Simulation summary

## monoclinic As2Se3 in P21/c, vanadium (V, which isn't a vacancy) on As's site, on the 4e site with 3 Se neighbours at a mean 2.42 Å
DFT-HSE06 results
nearest-neighbor V-Se distance (charge state +1): 2.32 Å
V off-site displacement, q = +1: 0.50 Å
nearest-neighbor V-Se distance (charge state 0): 2.37 Å
V off-site displacement, q = 0: 0.17 Å
nearest-neighbor V-Se distance (charge state -1): 2.54 Å
V off-site displacement, q = -1: 0.35 Å